| Crystal | System | Method | Remark | Result |
|---|---|---|---|---|
| amorphous InGaZnO4 of low density (5.24 g/cm³) | Ga atom (bonded to 4 O; 2.99 Å from the defect) at interstitial H (charge -1; as a hydroxyl; nearest metals Ga at 2.3 Å, Zn at 2.6 Å, Ga at 2.7 Å, Ga at 3.0 Å and In at 3.6 Å) | DFT-r2SCAN | such values missed their lab check; a learned potential made the glass; metals trap two of the electrons, and in HSE06 such forms are almost never as stable as charge +1 | ⁷¹Ga quadrupolar coupling constant C_Q 13.3 MHz; asymmetry parameter η of the electric field gradient tensor 0.12 |
| amorphous Ga2O3 | Ga atom (bonded to 4 O at 1.78 to 1.87 Å), defect-free, quenched sample 4 | LAK on r²SCAN geometries | such values missed their lab check; a learned potential made the glass | ⁷¹Ga quadrupolar coupling constant C_Q -19.0 MHz |
| amorphous In-Ga-Zn oxide (In:Ga:Zn = 1:3:2) | Ga atom (bonded to 4 O; 3.63 Å from the defect) at an O vacancy (charge 0; the missing O was bonded to 1 In, 1 Ga and 2 Zn; nearest metals Ga at 1.4 Å, Zn at 1.4 Å, In at 2.5 Å, Zn at 2.7 Å and Zn at 3.4 Å) | HSE06 on r²SCAN geometries | such values missed their lab check; a learned potential made the glass; the sign means little, as η is near 1 | ⁷¹Ga quadrupolar coupling constant C_Q 13.4 MHz |
| amorphous indium-gallium oxide (1:1 In:Ga) | Ga atom (bonded to 5 O at 1.86 to 2.01 Å), pristine, quenched model 2 | LAK on r²SCAN geometries | such values missed their lab check; a learned potential made the glass | ⁷¹Ga quadrupolar coupling constant C_Q 9.2 MHz |
| amorphous 1:3:6 indium-gallium-zinc oxide | Ga atom (bonded to 5 O; 3.72 Å from the defect) at interstitial H (charge -1; as H on metal; nearest metals Ga at 1.6 Å, Ga at 2.3 Å, Zn at 2.6 Å, Zn at 3.1 Å and Zn at 3.3 Å) | LAK on r²SCAN geometries | such values missed their lab check; a learned potential made the glass; usually not the lowest form at this charge | ⁷¹Ga quadrupolar coupling constant C_Q 14.9 MHz |